At the r2SCAN+D3(BJ) level, Ni substituting for V (4-fold site) in beta-V2O5 in P21/m (1 in 8) shows a cell parameter a of 6.175 Å, a b-axis lattice constant of 3.563 Å, an average distance from the impurity site to the 4 nearest atoms of 1.826 Å and a relative change in mean atomic volume of -0.758 %.
According to r²SCAN, the point defect P_S (site 1 of 2) in ordered ZnS₀.₅Te₀.₅ in R3m, #160 (site fraction 1/8) has a cell parameter a of 4.042 Å, a lattice parameter c of 40.37 Å, an average distance from the impurity site to the 4 nearest atoms of 2.313 Å and a relative change in mean atomic volume of -0.554 %.
At the r²SCAN level, In substituting for Ag in Pt9AgCu2 in P4/mmm (1 in 4) shows a cell parameter a of 3.906 Å, a lattice parameter c of 11.70 Å, an average distance from the impurity site to the 12 nearest atoms of 2.811 Å and a relative change in mean atomic volume of 0.325 %.
At the r²SCAN level, Rb₂PdH₄ in I4/mmm, #139 shows a cell parameter a of 6.075 Å and a lattice parameter c of 8.072 Å.